Computed values

According to OFR2, the neutral Au$_\text{Mg}$ defect (site 2 of 5) in Mg$_{12}$AuIn$_3$ (P4/mmm, no. 123) (32-atom simulation cell) (remark: doubtful) has a density of states N(E) averaged over approximately E$_F$ ± 0.4 eV of 0.421 states/eV per atom.